{"formula": "clean TiN(100)", "case": "reaction MoO2Cl2 → MoO2Cl2* (between the inhibitors) at a full inhibitor layer of butanoic acid (bound by nPrCOOH → C4H7O2* + ½ H2; 5.6 per nm²), less one molecule per cell,, 1.78 nm² cell", "xc": "r2SCAN+rVV10", "remark": "not checked against measurements", "energy of the adsorbed products relative to the separated reactants [eV]": -2.50}
{"formula": "a-HfO2 (6.7 OH/nm²)", "case": "reaction [C4H9S]* + HfCp(OMe)3 → OMe* + [C4H9S]Hf(C5H5)(OMe)2 (HfCp(OMe)3 = (cyclopentadienyl)trimethoxohafnium) at a full inhibitor layer of butanethiol (bound by BuSH + OH* → C4H9S* + H2O; 3.3 per nm²), 1.19 nm² cell", "xc": "r2SCAN+rVV10", "remark": "not checked against measurements; in the adsorbed product the ligand only bridges to the surface; one patch of a glass that a learned potential made", "energy of the adsorbed products relative to the separated reactants [eV]": -0.61}
{"formula": "clean (111) facet of Cu", "case": "reaction [C5H4N]* + Ru(PhEt)(Et-chd) → [C5H4N]Ru(PhEt)* + Et-chd (Ru(PhEt)(Et-chd) = (1-ethyl-1,4-cyclohexadiene)(ethylbenzene)ruthenium) at a full inhibitor layer of pyridine (bound by pyridine → C5H4N* + ½ H2; 4.7 per nm²), less one molecule per cell,, 1.48 nm² cell", "xc": "rev-vdW-DF2//r2SCAN+rVV10", "remark": "not checked against measurements", "ΔE, separated reactants → separated products [eV]": 0.41}
{"formula": "clean (110) facet of W", "case": "reaction HfCl4 → HfCl3* + Cl* at a full inhibitor layer of acetone (bound by acetone → C3H5O* + ½ H2; 4.7 per nm²), less one molecule per cell,, 1.48 nm² cell", "xc": "optB88-vdW//r2SCAN+rVV10", "remark": "not checked against measurements", "energy of the adsorbed products relative to the separated reactants [eV]": -0.57}
{"formula": "wurtzite CoO(0001) with 5.7 bridging OH per nm² (a model of cobalt's native oxide)", "case": "reaction [C4H9S]* + MoO2Cl2 → Cl* + [C4H9S]MoO2Cl at a full inhibitor layer of butanethiol (bound by BuSH + OH* → C4H9S* + H2O; 5.7 per nm²), less one molecule per cell,, 1.40 nm² cell", "xc": "rev-vdW-DF2//r2SCAN+rVV10", "remark": "not checked against measurements; its electronic state is in doubt; other bonds change too; this method nearly closes the oxide's gap", "energy of the adsorbed products relative to the separated reactants [eV]": -0.25}
{"formula": "a-Al2O3 (7.2 OH/nm²)", "case": "reaction butanal → butanal* (bound by its C and its O, with one of the surface's OH pulled off it and onto the C in the product's settled form), 1.11 nm² cell", "xc": "ωB97M-V//r2SCAN+rVV10", "remark": "not checked against measurements; one patch of a glass that a learned potential made; the slab has a lower form", "ΔE_rxn (separated reactants → adsorbed products, surface annealed) [eV]": -1.00}
{"formula": "clean (0001) facet of Ru", "case": "reaction Cu(hfac)2 → C10HCuF12O4* + H* (by C-H scission; Cu(hfac)2 = bis(hexafluoroacetylacetonato)copper), 1.57 nm² cell", "xc": "RPBE//r2SCAN+rVV10", "remark": "not checked against measurements", "energy of the adsorbed products relative to the separated reactants [eV]": -0.03}
{"formula": "amorphous Si3N4 surface with 4.3 NH2 nm⁻² and 4.3 NH nm⁻²", "case": "reaction N-H* + Ru(EtCp)2 → N-Ru(EtCp)* + EtCpH (Ru(EtCp)2 = bis(ethylcyclopentadienyl)ruthenium) at a full inhibitor layer of (3-aminopropyl)triethoxysilane (bound by APTES → SiC9H22NO3* + H*; 1.7 per nm²), less one molecule per cell,, 1.16 nm² cell", "xc": "ωB97M-V//r2SCAN+rVV10", "remark": "not checked against measurements; its edge-sharing tetrahedra may be unusually reactive; one patch of a glass that a learned potential made; the slab has a lower form", "energy of the adsorbed products relative to the separated reactants [eV]": 1.15}
{"formula": "clean (110) facet of Mo", "case": "reaction MoO2Cl2 → MoO2Cl2* (between the inhibitors) at a full inhibitor layer of 1-octanethiol (bound by OctSH → C8H17S* + ½ H2; 5.9 per nm²), less one molecule per cell,, 1.54 nm² cell", "xc": "optB88-vdW//r2SCAN+rVV10", "remark": "not checked against measurements; the reference layer relaxed to a lower form", "energy of the adsorbed products relative to the separated reactants [eV]": -2.80}
{"formula": "Si0.5Ge0.5(100)-p(2×2) (bare surface, buckled dimers)", "case": "reaction Si3H8 → SiH2(SiH3)* + SiH3*, 1.22 nm² cell", "xc": "rev-vdW-DF2//r2SCAN+rVV10", "remark": "not checked against measurements; one random arrangement of the alloy", "energy of the adsorbed products relative to the separated reactants [eV]": -2.10}
{"formula": "a-MoO3 with 4.1 OH/nm² (Mo native oxide model)", "case": "reaction [C2H5O]* + Ru(tmm)(CO)3 → [C2H5O]Ru(tmm)(CO)2* + CO (Ru(tmm)(CO)3 = tricarbonyl(trimethylenemethane)ruthenium) at a full inhibitor layer of ethanol (bound by EtOH + OH* → C2H5O* + H2O; 3.4 per nm²), less one molecule per cell,, 1.46 nm² cell", "xc": "rev-vdW-DF2//r2SCAN+rVV10", "remark": "not checked against measurements; one patch of a glass that a learned potential made", "energy of the adsorbed products relative to the separated reactants [eV]": 1.08, "ΔE, separated reactants → separated products [eV]": 1.23}
{"formula": "2×1 reconstruction of Si(100) with one OH and one H coadsorbed on each dimer and OH at the same end of every dimer in a row", "case": "reaction O-H* + Hf(MeCp)2Me(OMe) → O-Hf(MeCp)2(OMe)* + CH4 (Hf(MeCp)2Me(OMe) = methoxo(methyl)bis(methylcyclopentadienyl)hafnium), 1.18 nm² cell", "xc": "ωB97M-V//r2SCAN+rVV10", "remark": "not checked against measurements", "energy of the adsorbed products relative to the separated reactants [eV]": -2.87, "ΔE, separated reactants → separated products [eV]": -2.68, "desorption energy of the gaseous by-product [eV]": 0.19}
{"formula": "amorphous SiO2 with 4.1 OH per nm²", "case": "reaction O-[C3H9Si]* + LaCp3 → O-La(C5H5)2* + [C3H9Si]C5H5 (LaCp3 = tris(cyclopentadienyl)lanthanum) at a full inhibitor layer of (dimethylamino)trimethylsilane (bound by SiMe3(NMe2) + H* → SiC3H9* + C2H7N; 2.8 per nm²), 1.45 nm² cell", "xc": "optB88-vdW//r2SCAN+rVV10", "remark": "not checked against measurements; one patch of a glass that a learned potential made; the slab has a lower form", "energy of the adsorbed products relative to the separated reactants [eV]": 0.46, "ΔE, separated reactants → separated products [eV]": 0.51}
{"formula": "amorphous RuO2 film on Ru(0001) bearing 3.8 OH/nm² (model of the native oxide on Ru)", "case": "reaction Ru(EtCp)2 → C14H17Ru* + H* (by C-H scission; Ru(EtCp)2 = bis(ethylcyclopentadienyl)ruthenium) at a full inhibitor layer of bis(dimethylamino)dimethylsilane (bound by SiMe2(NMe2)2 + H* → SiC4H12N* + C2H7N; 1.9 per nm²), less one molecule per cell,, 1.57 nm² cell", "xc": "optB88-vdW//r2SCAN+rVV10", "remark": "not checked against measurements; its electronic state is in doubt; one patch of a glass that a learned potential made", "energy of the adsorbed products relative to the separated reactants [eV]": 0.00}
{"formula": "bare cubic TaN(100), distorted", "case": "reaction Ta(NMe2)5 → Ta(NMe2)4* + NMe2* (Ta(NMe2)5 = pentakis(dimethylamido)tantalum) at a full inhibitor layer of aniline (bound by aniline → C6H6N* + ½ H2; 3.9 per nm²), less one molecule per cell,, 1.54 nm² cell", "xc": "rev-vdW-DF2//r2SCAN+rVV10", "remark": "not checked against measurements; a product has no bond to the surface, and might desorb; its electronic state is in doubt; the ideal slab's distortion is peculiar to this cell", "energy of the adsorbed products relative to the separated reactants [eV]": 0.07}
{"formula": "Co(0001), with a full layer of H in fcc hollows", "case": "reaction Ru(EtCp)2 → C14H17Ru* + H* (by C-H scission; Ru(EtCp)2 = bis(ethylcyclopentadienyl)ruthenium), 0.84 nm² cell", "xc": "r2SCAN+rVV10", "remark": "not checked against measurements", "energy of the adsorbed products relative to the separated reactants [eV]": 0.96}